At the r²SCAN level, NiAs-type CrSb [P63/mmc] shows an a* minus b* in the CIE L*a*b* colour space of -3.5.